DFT results

Task: estimate the r²SCAN + spin-orbit coupling result for CsY2InS4 (P-6m2).
Answer: SOC-induced valence-band spin splitting 0.00 meV and conduction-band spin splitting 1 meV